DFT results

Compound	System	Functional	Remark	Result
Ru(0001), with a full layer of H in fcc hollows	Ta atom (in C10H31N5Ta, which has no bond to the surface; bonded to 5 N) of reacted Ta(NMe2)5 (turned into C10H31N5Ta (with H from the slab, with no bond to the surface)), coverage 0.99 per nm²	PBEsol ΔSCF on r2SCAN+rVV10 geometries	not checked against measurements; other products may be lower; the hole is probably overscreened in this small cell; a charge-transfer final state, so the main line may lie higher; less sure for a transition metal in a compound	core-level Ta 4f7/2 binding-energy shift (relative to Ta bonded to 5 N in gaseous Ta(NMe2)5, after adding the adsorbate-free surface's work function) 0.81 eV
clean C54-TiSi2(001)	C atom (bonded to O and 2 C) of intact adsorbed hexafluoroacetylacetone (enol), at a coverage of 0.64/nm²	RPBE ΔSCF on r2SCAN+rVV10 geometries	its lab check passed, but had no case like this; the thin slab distorts; the surface is metastable, as it has a lower form	Fermi-referenced C 1s XPS binding energy calibrated to a single measured peak 286.23 eV
a-SiO2 slab with 4.1 surface OH per nm²	MoCl5 adsorbed on a full inhibitor layer of trimethoxy(phenyl)silane (bound by SiPh(OMe)3 + H* → SiC8H11O2* + CH4O; 2.1 per nm²), 1.45 nm² periodic slab model	transition-state theory on HSE06-D3(BJ)//r2SCAN+rVV10	not checked against measurements; one patch of a glass that a learned potential made; the slab has a lower form; with estimated vibrations	Arrhenius activation energy E_a,des for desorption of the intact molecule, T = 400 °C 0.66 eV; log10 of the rate constant for non-dissociative desorption in s⁻¹ at 250 °C 10.1; log10 of the rate constant for non-dissociative desorption in s⁻¹ at 400 °C 11.6; log10 of the rate constant for non-dissociative desorption in s⁻¹ at 550 °C 12.5
an extra Zn atom in organosilicate glass (SiCOH) with CH2 as a quarter of its bridges	charge 0, mean over cells' lowest sites	DD-PBE0 on r2SCAN geometries	not checked against measurements; the glass is a bond-switching model	E_sol vs. isolated Zn atom 0.05 eV
amorphous 5:1:6 indium-gallium-zinc oxide	In atom (bonded to 6 O; to 5 O without the defect; 3.48 Å from the defect) at interstitial H (charge +1; as a hydroxyl; nearest metals Zn at 2.5 Å, In at 2.6 Å, In at 2.7 Å, In at 3.1 Å and Ga at 3.2 Å)	r²SCAN	not checked against measurements; a learned potential made the glass; without the cell's charged background, about 0.2 eV higher per unit of positive charge; with the core hole its sign may differ	initial-state ΔBE(In 1s) vs. the In mean in the defect-free film 0.22 eV; initial-state In 1s core-level binding energy shift relative to the same atom in the defect-free structure 0.07 eV
a-Al2O3 slab with 7.2 surface OH per nm²	MoO2Cl2 adsorbed on a full inhibitor layer of trichloro(propyl)silane (bound by Si(nPr)Cl3 + H* → SiC3H7Cl2* + HCl; 2.7 per nm²), 1.11 nm² periodic slab model	transition-state theory on optB88-vdW//r2SCAN+rVV10	not checked against measurements; one patch of a glass that a learned potential made; the slab has a lower form; with estimated vibrations	Arrhenius activation energy E_a,des for desorption of the intact molecule, T = 400 °C 0.72 eV; log10 of the rate constant for non-dissociative desorption in s⁻¹ at 250 °C 9.5; log10 of the rate constant for non-dissociative desorption in s⁻¹ at 400 °C 11.1; log10 of the rate constant for non-dissociative desorption in s⁻¹ at 550 °C 12.0
the CsCl-type RhAl(110) / 7 atomic planes of N-terminated rock-salt TaN(111) / CsCl-type RhAl(110) junction	listed from the bottom up, matched at 8:12:8 surface cells, strained by up to 2.9%, each crystal's close-packed rows turned from the last one's by 7° then 7°	r²SCAN	this method missed its lab check; an idealized interface; a layer is distorted or partly rebuilt	work of adhesion, TaN and upper RhAl 1.14 J/m2
O interstitial in amorphous InGaZnO4 (cooling rate 3 K/ps)	peroxo site, q = 0 geometry: d(O–Ga) = 2.02 Å, d(O–In) = 2.22 Å, d(O′–In) = 2.16 and 2.24 Å	r²SCAN	a learned potential made the glass; not checked against measurements, and a related check on crystals missed; one site in one model	E(0/−2) - E_VBM 0.68 eV